r2SCAN gives an In atom (bonded to 6 O; 3.76 Å from the defect) at interstitial H (charge +1; as a hydroxyl; nearest metals Zn at 2.5 Å, Ga at 2.5 Å, In at 2.6 Å, Ga at 2.7 Å and In at 2.8 Å) in amorphous InGaZnO_x (In/Ga/Zn molar ratio 2/1/1) (remark: such values missed their lab check, which had only other elements; a learned potential made the glass) a quadrupole coupling C_Q of ¹¹⁵In of -109 MHz and a field-gradient asymmetry η of 0.42.
optB88-vdW//r2SCAN+rVV10 predicts that an inhibitor layer of butylsilane (bound by SiH3(nBu) → SiC4H11* + ½ H2) on clean W(110) (1.48 nm² supercell) (remark: r2SCAN+rVV10 missed its lab check on layers' densities and losses; a denser layer of further products may form) has a saturation coverage (until sites run out or further molecules gain over 2.0 eV less than the first) of 4.7 molecules per nm².
r2SCAN predicts that an O atom (bonded to 3 Zn; 2.76 Å from the defect) at an O vacancy holding two H (charge 0; as two H on metals; the missing O was bonded to 1 Ga and 3 Zn; nearest metals Zn at 1.6 Å, Ga at 1.9 Å, Zn at 1.9 Å, Zn at 3.0 Å and Zn at 3.2 Å) in amorphous Ga-Zn-O with Ga:Zn = 1:2 (remark: not checked against measurements; a learned potential made the glass; with the core hole its sign may differ) has an initial-state O 1s binding-energy shift (relative to its element's mean in the defect-free film) of -0.66 eV and an initial-state O 1s binding-energy shift (relative to the same atom without the defect) of -0.13 eV.
PBEsol ΔSCF on r2SCAN geometries gives F on O's site next to F on O's site in Si2N2O (space group Cmc21) (charge 0, atom: F with 2 Si at 1.76 to 1.81 Å, part of the defect) (remark: such values missed their lab check, which had only other elements) a core-level F 1s binding-energy shift (relative to F on O's site at charge +1) of -0.75 eV.
HSE06 gives the Re<sub>La</sub> defect in hexagonal lanthanum sesquioxide (space group P-3m1, trigonal) (remark: a further charge may be stable) a highest stable charge of 4 e and a lowest stable charge of -4 e.
LAK with a full core hole on r2SCAN geometries gives an O atom (neighbours Ga at 1.92 Å (which has 6 O), In at 2.10 Å (6 O), In at 2.12 Å (6 O)) in amorphous InGaZnO<sub>4</sub> (quenched structure 6, no defects, broadening of 1 eV, energy axis shifted so the ZnO peak matches experiment) (remark: such values missed their lab check; a learned potential made the glass) an onset of the O K-edge absorption (where the cross-section reaches 0.25 Mb) of 531.73 eV, a centroid of the O K-edge absorption (over 528 to 548 eV) of 538.42 eV, a peak energy of the O K-edge absorption (1st of 2 peaks) of 533.6 eV and a peak energy of the O K-edge absorption (2nd of 2 peaks) of 538.5 eV.
PBEsol on r2SCAN geometries predicts that Mo interstitial in a-Ta<sub>50</sub>C<sub>25</sub>N<sub>25</sub> (largest-void insertion with ionic relaxation, mean of the per-site values) (remark: the same calculation in r2SCAN missed its lab check; a learned potential made the glass; the glass settled further at some sites; single hops understate the barrier to diffusion) has a barrier of the easiest single hop of 2.31 eV and a solution energy at the easiest hop's saddle (against bulk Mo) of 2.18 eV.
rev-vdW-DF2 gives the reaction Ni(tmeda)* → Ni(CH3N(CH3)CH2CHN(CH3)CH3)* + H* on Si-terminated NiSi2(111) (tmeda: tetramethylethylenediamine) (remark: this method puts whole depositions too far uphill) a reaction energy (each species adsorbed separately) of 0.06 eV.
rev-vdW-DF2//r2SCAN+rVV10 predicts that the reaction H(g) → H(surface) on H-adsorbed Rh(111) (θ = 8.0 H/nm², initially adsorbate-free surface) (0.75 nm² surface cell) (remark: r2SCAN+rVV10 missed its lab check; its electronic state is in doubt; r2SCAN+rVV10's magnetism here may be an artefact) has a mean reaction energy (from zero up to this coverage) of -2.94 eV.
r2SCAN-D4//ωB97X-D3(BJ) predicts that the gas-phase abstraction Ru(CH2CHCHCH2)(PhEt) + H → Ru(cyclo[C(CH2CH2)CHCHCHCHCH])(CH2CHCHCH2) + H2 (PhEt: ethylbenzene) (remark: the same calculation in ωB97M-V missed its lab check on activation energies) has an activation enthalpy at 298 K (from separated reactants, doublet path) of 11.1 kJ/mol.
r2SCAN-D4/SMD//B3LYP-D4 predicts that the aqueous cleavage of the Sn-O bond of Sn(OH)3-OSn(OH)2CH3 (a cluster model of a tin-oxo resist) by water (hydrolyzed in pure water, 3 more waters included explicitly) (remark: this method missed its lab check; the change with temperature is unreliable; the metal has fewer neighbors than in many solids, so may react far more easily than its film; the metal may hold too few waters; ωB97M-V's barriers on metals are below measured ones; forms with a further bridge, which can be much lower, were left out) has a log10 of the Eyring rate per bond in s⁻¹ (80 °C, in pure water) of 6.8 and a log10 of the Eyring rate per bond in s⁻¹ (160 °C, in pure water) of 7.9.
LDA predicts that wurtzite GaN with La on 8.33% of the cation sites ((0001) film at +3% biaxial strain, one quasi-random Ga44La4N48 cell, single domain) (remark: the same calculation in r2SCAN+rVV10 missed its lab check) has a piezoelectric constant d33,f of a clamped film (along its normal) of 4.54 pm/V.